| crystal | symmetry | system | theory | remark | result | lab value |
|---|---|---|---|---|---|---|
| tetragonal AgSn4Sb5 | I4/mmm | (100)-oriented surface, film thickness 8.5 Å | PBEsol | doubtful: this method may have relaxed the cell to another structure than the given one | density of states within about 0.2 eV of the Fermi level 0.397 states/eV per atom | - |
| InAl4Sb5 | I-4m2 | neutral Al interstitial, 30-atom cell | mBJ | - | theoretical widest gap near the Fermi level 0.283 eV; theoretical gap between filled and empty levels 0.000 eV | - |
| Hf2TaSe6 | C2/m | sheet, 1 layer | r2SCAN-L | doubtful | work function 4.87 eV | - |
| monoclinic SrS2 | C2/c | P(S), substituted fraction x = 1/16 | r2SCAN | - | net spin moment of the cell 1 μB; largest spin moment on one atom 0.296 μB | - |
| monoclinic ScSnF5 | C2/c | neutral V(Sn), 28-atom supercell | LDA | - | theoretical widest gap near the Fermi level 2.430 eV; theoretical gap between filled and empty levels 2.430 eV | - |
| Sn3Ge5C2 | Imm2 | (100) surface, 7.7 Å film | PBEsol | - | surface energy 0.67 J/m² | - |
| tetragonal TiRu3Al2 | P4/mmm | neutral Ru(Al), 24-atom supercell | PBEsol | - | density of states within about 0.4 eV of the Fermi level 0.627 states/eV per atom | - |
| rhombohedral ordered Ba0.5Sr0.5Te | R3m | (11-20)-oriented surface, film thickness 11.7 Å | HSE06 | - | electron affinity 1.99 eV | - |
| orthorhombic BaMg5Pt2 | Immm | (010)-oriented surface, film thickness 8.2 Å | LDA | doubtful | density of states within about 0.2 eV of the Fermi level 0.504 states/eV per atom | - |
| tetragonal ScTi2Ga4 | I4/mmm | neutral Ga(Sc), 28-atom supercell | r2SCAN | - | mean outward shift of the defect site's first shell of neighbours 0.043 Å; largest shift of a host atom 0.163 Å | - |
| tetragonal SrHfO3 | - | - | HSE06 | - | theoretical widest gap near the Fermi level 5.720 eV; theoretical gap between filled and empty levels 5.720 eV | SrHfO3 (cubic perovskite, Pm-3m): band gap 6.1 eV |
| trigonal NiCuIn3 | P3m1 | Pb(In) (next to 3 Cu, 6 In and 2 Ni), substituted fraction x = 1/18 | r2SCAN | - | substitution energy 0.87 eV | - |
| CdHgZn2Te4 | Cm | (010) surface, 4.4 Å film | HSE06 | - | theoretical smallest direct gap 3.002 eV | - |
| orthorhombic GeS2 | Fdd2 | C(S) (site 1 of 3), substituted fraction x = 1/24 | SevenNet-0 (machine-learned potential) | - | substitution energy 4.51 eV | - |
| monoclinic Sc2MnNiO6 | P21/c | neutral V(Ni), 40-atom supercell | vdW-DF2 | not the ground state | net spin moment of the cell 16 μB; largest spin moment on one atom 2.712 μB | - |
| wurtsalt ZnZrN2 | P3m1 | (11-20)-oriented surface, film thickness 8.2 Å | HISS | - | ionization energy 5.16 eV | - |